With r²SCAN, we obtain for L12 Pt<sub>3</sub>Ag a density of states at the Fermi energy including spin-orbit interaction of 0.83 per eV per atom.

Calculations on Rh<sub>2</sub>ZrSb (P6<sub>3</sub>/mmc, No. 194) with r²SCAN yield a density of states at the Fermi energy including spin-orbit interaction of 0.54 per eV per atom.

Calculations on MoIr2 (Cmcm) with r²SCAN yield a density of states at the Fermi energy including spin-orbit interaction of 0.67 per eV per atom.

Calculations on CaZnPb (P63mc) with r²SCAN yield a density of states at the Fermi energy including spin-orbit interaction of 0.13 per eV per atom.

Calculations on HfZrAuN (Cmcm, No. 63) with r²SCAN yield a density of states at the Fermi energy including spin-orbit interaction of 0.25 per eV per atom.

With r²SCAN+rVV10, we obtain for Ag<sub>2</sub>PoAt (P-1, No. 2) a density of states at the Fermi energy including spin-orbit interaction of 0.03 per eV per atom.

Calculations on Ca<sub>2</sub>Ir<sub>5</sub>B<sub>4</sub> (Fmmm, No. 69) with r²SCAN yield a density of states at the Fermi energy including spin-orbit interaction of 0.36 per eV per atom and an E<sub>coh</sub> with spin-orbit coupling of 6.23 eV per atom.

Calculations on NiBi<sub>2</sub> (Pnma, No. 62) with r²SCAN+rVV10 yield a density of states at the Fermi energy including spin-orbit interaction of 0.44 per eV per atom.

Calculations on Hf<sub>4</sub>Fe<sub>2</sub>Bi<sub>5</sub> (P2/m, No. 10) with r²SCAN+rVV10 yield a density of states at the Fermi energy including spin-orbit interaction of 0.53 per eV per atom.

With r²SCAN, we obtain for Ba<sub>3</sub>Au<sub>2</sub>Zn (Pnma, No. 62) a density of states at the Fermi energy including spin-orbit interaction of 0.68 per eV per atom.

Calculations on BaSrAgAu (Amm2, No. 38) with r²SCAN yield a density of states at the Fermi energy including spin-orbit interaction of 0.65 per eV per atom.

Calculations on Ir2CoGa (P4/mmm) with r²SCAN yield a density of states at the Fermi energy including spin-orbit interaction of 0.67 per eV per atom.